NaTlSSe [I212121] / r2SCAN meta-GGA (remark: without LO-TO splitting) / maximum zone-center phonon frequency (no LO-TO splitting) 273 1/cm
tetragonal AgGaGeSe4 [I-4], under uniaxial strain of -1.2% in the [100] direction / r2SCAN meta-GGA (remark: without LO-TO splitting) / maximum zone-center phonon frequency (no LO-TO splitting) 276 1/cm
CsZnGaF6 [P312], on the lattice of CsZnAlF6 / DFT (PBEsol) (remark: without LO-TO splitting) / maximum zone-center phonon frequency (no LO-TO splitting) 510 1/cm
orthorhombic Mg2PbSnTe4 [Pmm2] / MACE-MPA-0 (machine-learned potential) (remark: without LO-TO splitting) / maximum zone-center phonon frequency (no LO-TO splitting) 184 1/cm
tetragonal HfTiNbCu [P4mm] / HSE06 hybrid DFT (remark: without LO-TO splitting) / maximum zone-center phonon frequency (no LO-TO splitting) 248 1/cm
FeSi-type RuGe, [110] axis strained by +1%, remaining dimensions unchanged / SevenNet-0 (machine-learned potential) (remark: without LO-TO splitting) / maximum zone-center phonon frequency (no LO-TO splitting) 225 1/cm
Ti6PdPt [Pm-3] / HSE06 hybrid DFT (remark: without LO-TO splitting) / maximum zone-center phonon frequency (no LO-TO splitting) 297 1/cm
monoclinic PNO2F6 [C2/m], under an applied pressure of 3 GPa / HSE06+D3 (remark: without LO-TO splitting) / maximum zone-center phonon frequency (no LO-TO splitting) 2603 1/cm
hexagonal Ir2Si3 [P63/mmc] / DFT (PBEsol) (remark: without LO-TO splitting) / maximum zone-center phonon frequency (no LO-TO splitting) 380 1/cm
Ba2IrZnO6 [Fm-3m], +2% biaxial strain in the (001) plane / DFT (PBEsol) (remark: not the ground state; without LO-TO splitting) / maximum zone-center phonon frequency (no LO-TO splitting) 723 1/cm
orthorhombic Ba2SrCa [Cmmm] / DFT (PBEsol) (remark: without LO-TO splitting) / maximum zone-center phonon frequency (no LO-TO splitting) 117 1/cm
tetragonal Nb2Co [I4/mcm] / DFT (PBEsol) (remark: without LO-TO splitting) / maximum zone-center phonon frequency (no LO-TO splitting) 322 1/cm